Calculated properties

[r2SCAN+rVV10] C16H14N6O (space group No. 2): formation energy per atom = 0.0 eV/atom
[r2SCAN meta-GGA] Ba3P6O6N8 (space group No. 147): 2p orbital population per N atom (occupied states) = 4.4, DOS-weighted average of E − E_VBM over occupied N 2p states = -3.67 eV
[r2SCAN shifted to the HSE06 gap] Rb2TiF6 (rubidium hexafluorotitanate(IV)) (space group No. 186): n_∞ = 1.51, high-frequency dielectric constant ε_∞ = 2.27, n at 589 nm = 1.52, birefringence Δn at long wavelengths = 0.009, double refraction for 589 nm light = 0.009, Abbe number V_d = 61
[r2SCAN+U] SrFeTi(PO4)3 (space group No. 161): formation energy per atom = -2.7 eV/atom
[r2SCAN meta-GGA] antiperovskite Mn3PtN (space group Pm-3m): R at λ = 450 nm = 49 %, R at λ = 550 nm = 53 %, R at λ = 633 nm = 53 %, R at λ = 650 nm = 52 %
[r2SCAN meta-GGA] MnPd4Au4 intermetallic (space group No. 139): modulus of the palladium nuclear quadrupole coupling e²Qq/h = 36.7 MHz, highest nuclear quadrupole resonance frequency of palladium = 10.6 MHz
[r2SCAN meta-GGA] SrIrInSn intermetallic (space group No. 160): imaginary part of the interband dielectric function at 3 eV = 5.9, imaginary part of the interband dielectric function at 5 eV = 5.3
[r2SCAN+rVV10] barium strontium sulfide Ba5SrS6 (space group No. 12): energy offset between the first and second valence bands = 0.00 eV
[r2SCAN meta-GGA] yttrium scandium silver oxide Y2ScAgO (space group No. 123) (remark: metallic, and in good metals electrons carry most of the heat): Pugh ratio (K/G) = 1.74, longitudinal elastic wave velocity (v_l) = 5.27 km/s, transverse speed of sound = 3.01 km/s, average sound velocity = 3.34 km/s, characteristic Debye temperature Θ = 367 K, theoretical minimum κ_L = 0.86 W/m·K
[r2SCAN meta-GGA] BiCuOS (bismuth copper oxysulfide) (space group No. 20): volume = 19 Å3/atom
[r2SCAN meta-GGA] Sc2Rh12Si7 (space group P-3): R at λ = 450 nm = 52 %, R at λ = 550 nm = 58 %, R at λ = 633 nm = 59 %, R at λ = 650 nm = 58 %
[r2SCAN+rVV10] Ag2TeSe4 (space group No. 55): volume = 25 Å3/atom
[r2SCAN meta-GGA] Pt8Cu2Au intermetallic (space group No. 12): mean Bader charge on platinum atoms = -0.12 e, mean Bader charge on copper atoms = 0.45 e, mean Bader charge on gold atoms = 0.03 e
[r2SCAN+U] nickel iron protactinium oxide Ni2FePaO6 (space group No. 146): in-plane electron effective mass m*_ab = 28 m₀, electron mass parallel to the c-axis = 16 m₀
[r2SCAN+U] rubidium iron ruthenium oxide RbFeRu2O8 (space group No. 12): maximum integrated spin magnetization within an atomic sphere = 3.80 μ_B
[r2SCAN+rVV10] barium strontium cadmium arsenide BaSrCdAs2 (space group No. 36): m*_DOS (electrons) = 0.17 m₀, effective conduction band density of states (300 K) = 1.7e+18 cm^-3, splitting between the lowest and second-lowest conduction bands = 0.51 eV, m_h = 0.46 m₀, hole DOS effective mass = 0.52 m₀, valence band effective density of states N_v at 300 K = 9.4e+18 cm^-3
[r2SCAN meta-GGA] Sr7Al10 intermetallic (space group No. 166): 4d-projected local density of states at the Fermi level per eV per strontium atom = 0.37, 3p-projected local density of states at the Fermi level per eV per aluminum atom = 0.22
[r2SCAN meta-GGA] Ca2Rh2Sn intermetallic (space group No. 15): 11 component of the elastic stiffness tensor in Voigt notation = 133 GPa, 12 component of the elastic stiffness tensor in Voigt notation = 50.1 GPa, 13 component of the elastic stiffness tensor in Voigt notation = 70.6 GPa, 22 component of the elastic stiffness tensor in Voigt notation = 95.1 GPa, 23 component of the elastic stiffness tensor in Voigt notation = 52.4 GPa, 33 component of the elastic stiffness tensor in Voigt notation = 128 GPa
[r2SCAN meta-GGA] MgHfIrCu intermetallic (space group No. 216): formation energy per atom = -0.5 eV/atom
[r2SCAN meta-GGA] nickel molybdenum selenide NiMo6Se8 (space group No. 1): 3d-projected local density of states at the Fermi level per eV per nickel atom = 0.41, 4d-projected local density of states at the Fermi level per eV per molybdenum atom = 0.23, 4p-projected local density of states at the Fermi level per eV per selenium atom = 0.11
[r2SCAN meta-GGA] yttrium scandium hafnium arsenide YScHf2As4 (space group No. 10): average QTAIM atomic volume of Y = 14.8 Å3, average QTAIM atomic volume of Sc = 11.5 Å3, average QTAIM atomic volume of Hf = 14.3 Å3, average QTAIM atomic volume of As = 28.2 Å3
[r2SCAN+rVV10] tantalum platinum sulfide Ta4Pt3S16 (space group No. 12): ω_p = 0.93 eV, rms electron group velocity at E_F = 2.55 ×10⁵ m/s, product of resistivity and mean free path = 159 ×10⁻¹⁶ Ω m², lowest plasma frequency ω_p = 0.29 eV, largest intraband plasma frequency = 1.43 eV, ρλ product along the best axis = 73.8 ×10⁻¹⁶ Ω m²
[r2SCAN meta-GGA] HfGaSn intermetallic (space group No. 63): real part of the relative permittivity at 633 nm = 6.7, optical dielectric constant (imaginary part, 633 nm) = 30
[r2SCAN meta-GGA] Nd3UO6Cl3 (space group P63/m): average QTAIM atomic volume of Nd = 16.5 Å3, average QTAIM atomic volume of U = 14.0 Å3, average QTAIM atomic volume of O = 12.2 Å3, average QTAIM atomic volume of Cl = 25.5 Å3
[r2SCAN meta-GGA] Sc6RhCu5 intermetallic (space group No. 65): formation energy per atom = -0.4 eV/atom
[r2SCAN+rVV10] CH2ClI (space group No. 33): mean Bader charge on carbon atoms = -0.08 e, mean Bader charge on hydrogen atoms = 0.13 e, mean Bader charge on iodine atoms = 0.07 e, mean Bader charge on chlorine atoms = -0.25 e
[r2SCAN meta-GGA] LaZnTl intermetallic (space group No. 194): incompressibility = 59 GPa
[r2SCAN meta-GGA] ErFe4Al8 (space group I4/mmm): formation energy per atom = -0.4 eV/atom
[r2SCAN meta-GGA] MoRh6Pt intermetallic (space group No. 123): R at λ = 450 nm = 73 %, R at λ = 550 nm = 75 %, R at λ = 633 nm = 75 %, R at λ = 650 nm = 75 %
[GW (G0W0 from r2SCAN)] Ni2In-type calcium difluoride (space group No. 194): calculated electronic band gap = 10.6 eV; vs measured: CaF2 (fluorite, Fm-3m): band gap 12.0 eV
[r2SCAN meta-GGA] SrAg intermetallic (space group No. 62): imaginary part of the interband dielectric function at 0.5 eV = 50, imaginary part of the interband dielectric function at 0.75 eV = 52, imaginary part of the interband dielectric function at 1 eV = 32, imaginary part of the interband dielectric function at 1.25 eV = 20, imaginary part of the interband dielectric function at 1.5 eV = 13, imaginary part of the interband dielectric function at 2 eV = 8.6
[r2SCAN meta-GGA] strontium copper antimonide SrCu2Sb2 (space group No. 129), 121Sb Mössbauer spectrum: average Mössbauer isomer shift (IS) referenced to InSb = 0.29 mm/s